crystal & system & functional & Ba-OH bond order (Wiberg) & WBI_max(Ba–OH₂) \\
\hline
aqueous-phase [Ba(OH)(H2O)7]+ & distorted dodecahedral, singlet & ωB97M-V/SMD//B3LYP-D4 with no outer waters & 0.06 & 0.04 \\